First-principles data

At the r2SCAN level, a Zn atom (bonded to 3 O; to 4 O without the defect; 2.02 Å from the defect) at an O vacancy holding one H (charge -1; as H on metal; the missing O was bonded to 3 In and 1 Zn; nearest metals Zn at 1.8 Å, In at 1.9 Å, Zn at 2.0 Å, In at 2.8 Å and In at 3.7 Å) in amorphous In-Zn oxide (In:Zn = 1:3) (remark: not checked against measurements; a learned potential made the glass; it may ionize in a larger cell; metals trap two of the electrons, and in HSE06 such forms are almost never as stable as charge +1; includes a lasting rearrangement of the glass; without the cell's charged background, about 0.2 eV higher per unit of positive charge; with the core hole its sign may differ) shows a Zn 1s binding energy shift in the initial-state approximation, relative to the Zn mean in the pristine film of 0.57 eV and an initial-state chemical shift of the Zn 1s XPS binding energy from the same atom's defect-free value of 0.53 eV. According to r2SCAN, a Zn atom (bonded to 4 O; 3.19 Å from the defect) at interstitial H (charge +1; as a hydroxyl; nearest metals Zn at 2.4 Å, Zn at 2.5 Å, Zn at 2.5 Å, Zn at 2.6 Å and Zn at 2.8 Å) in non-crystalline Ga-Zn oxide of metal composition Ga:Zn = 1:5 (remark: not checked against measurements; a learned potential made the glass; includes a lasting rearrangement of the glass; without the cell's charged background, about 0.2 eV higher per unit of positive charge; with the core hole its sign may differ) has a Zn 1s binding energy shift in the initial-state approximation, relative to the Zn mean in the pristine film of -0.06 eV and an initial-state chemical shift of the Zn 1s XPS binding energy from the same atom's defect-free value of -0.24 eV. According to r2SCAN, a Zn atom (bonded to 4 O; 2.50 Å from the defect) at an O vacancy holding two H (charge +2; as one H on metal and a hydroxyl; the missing O was bonded to 2 In and 2 Zn; nearest metals Zn at 1.8 Å, In at 2.4 Å, In at 2.4 Å, Zn at 2.8 Å and Zn at 3.6 Å) in non-crystalline In-Zn oxide of metal composition In:Zn = 1:5 (remark: not checked against measurements; a learned potential made the glass; without the cell's charged background, about 0.2 eV higher per unit of positive charge; with the core hole its sign may differ) has a Zn 1s binding energy shift in the initial-state approximation, relative to the Zn mean in the pristine film of 0.26 eV and an initial-state chemical shift of the Zn 1s XPS binding energy from the same atom's defect-free value of 0.45 eV. According to r2SCAN, a Zn atom (bonded to 3 O; to 4 O without the defect; 3.83 Å from the defect) at an O vacancy (charge 0; the missing O was bonded to 1 Ga and 3 Zn; nearest metals Zn at 1.4 Å, Zn at 1.8 Å, Zn at 1.8 Å, Ga at 3.2 Å and Zn at 3.2 Å) in non-crystalline Ga-Zn oxide of metal composition Ga:Zn = 1:2 (remark: not checked against measurements; a learned potential made the glass; includes a lasting rearrangement of the glass; with the core hole its sign may differ) has a Zn 1s binding energy shift in the initial-state approximation, relative to the Zn mean in the pristine film of 0.51 eV and an initial-state chemical shift of the Zn 1s XPS binding energy from the same atom's defect-free value of 0.49 eV.